Computed values

Calculations on Cs₂Rb₂IrCuC₄ (space group P3m1) with PBEsol yield an electron band mass of 0.39 m₀.

Calculations on BaCu2As2 (space group I4/mmm) with r²SCAN yield a density of states N(E) averaged over approximately EF ± 0.4 eV of 0.451 states/eV per atom.

With HSE03, we obtain for the (11-20) surface of MgZnO2 (space group R3m) (6.5 Å film) a VBM depth below vacuum of 6.42 eV.

Calculations on the point defect Sn_Bi (site 1 of 2) in GeBi₂Sb₂Te₇ (space group P3m1) (1 out of 6) with rev-vdW-DF2 yield a substitution energy E_sub of 0.13 eV.

With r2SCAN+rVV10, we obtain for a (001) film of MgO (about 8 Å thick) a VBM depth below vacuum of 5.48 eV.

Calculations on the point defect S_W× in NbWS₃Se (space group P3m1) (supercell of 24 atoms) with LDA (remark: doubtful) yield a density of states N(E) averaged over approximately EF ± 0.4 eV of 0.545 states/eV per atom.

With r²SCAN, we obtain for a (112̄0)-oriented surface of ordered Sc₀.₅In₀.₅N (space group P3m1) (film 7.1 angstroms in thickness) a calculated Eg of 1.62 eV.

Calculations on the point defect Bi_Pt in tin platinum sulfide SnPtS₄ (space group P3m1) (1 out of 4) with r²SCAN yield a calculated largest eigenvalue gap in the neighborhood of the Fermi level of 0.454 eV and a calculated gap between the highest occupied and lowest unoccupied levels of 0.000 eV.

With PBE, we obtain for a (100)-oriented surface of hafnium titanium niobium nitride Hf₃TiNb₂N₆ (space group C2/m) (film 13.4 angstroms in thickness) a density of states N(E) averaged over approximately EF ± 0.2 eV of 0.361 states/eV per atom.

Calculations on the (11-20) surface of Li3AgPCl (space group R3m) (10.6 Å film) with WC yield an electron affinity (EA) of 2.92 eV.

Calculations on the point defect Va_Nb× in titanium niobium carbide TiNbC (space group P3m1) (supercell of 27 atoms) with PBEsol yield a density of states N(E) averaged over approximately EF ± 0.4 eV of 0.827 states/eV per atom.

With r2SCAN+D3(BJ)-ATM, we obtain for a (112̄0)-oriented surface of ferroelectric LiTaO₃ (film 10.4 angstroms in thickness) a VBM depth below vacuum of 7.24 eV.

With PBE+D3(BJ), we obtain for the point defect Sb_Se (site 1 of 2) in γ-GaSe (-1% (0001) epitaxial strain, dopant fraction 1/14) a lattice parameter a of 3.742 Å, a lattice constant c of 23.70 Å, a ⟨d⟩ from the doped site to its 3 NNs of 2.583 Å and a per-atom volume change ΔV/V0 of -1.226 %.

With PBEsol, we obtain for the (110) surface of Ta2W2Mo (space group I4mm) (9.1 Å film) a calculated Eg of 0.00 eV.

Calculations on a (001)-oriented surface of ReSTe (space group F4̄3m) (film 10.0 angstroms in thickness) with r²SCAN yield a surface energy γ of 0.58 J/m^2.

With PET-OMat-S (machine-learned potential), we obtain for Bi₂TaNb₃Ge₄Sb₂ (space group I4mm) a bulk modulus B0 of 116 GPa.

Calculations on the (11-20) surface of ScHgGaO4 (space group R3m) (5.0 Å film) with PBEsol yield an avg. NN distance rNN of 1.875 Å, a separation of the film's two opposite outermost atomic planes of 5.598 Å and a closest atom–atom distance of 1.776 Å.

Calculations on a (001)-oriented surface of bunsenite (NiO) (film 6.3 angstroms in thickness) with PET-OMat-S (machine-learned potential) (remark: not the ground state) yield a surface energy γ of 0.93 J/m^2.

With HSE03, we obtain for In5P2AsSb2 (space group Cm) a calculated direct band gap of 0.275 eV.

Calculations on a (110) film of InAs (about 9 Å thick, with Sb for the outermost As) with PBE+D3(BJ) yield a VBM depth below vacuum of 4.39 eV.

Calculations on the cesium potassium palladium bromide CsKPdBr₄ (space group Pmmm) with r²SCAN yield a relative permittivity εr (electronic contribution, averaged over directions) of 2.846.

With HSE06@PBE, we obtain for a sheet of ordered Sb₂Te₀.₂₅S₂.₇₅ (remark: doubtful) an electron affinity (EA) of 3.92 eV.

Calculations on ScInO3 (space group R32) with LAK yield a calculated Eg of 3.62 eV.

With PBE0@PBE, we obtain for a sheet of ordered Mo₀.₅W₀.₅Te₂ (space group C2/m) (number of layers: 2) a calculated direct band gap of 2.084 eV.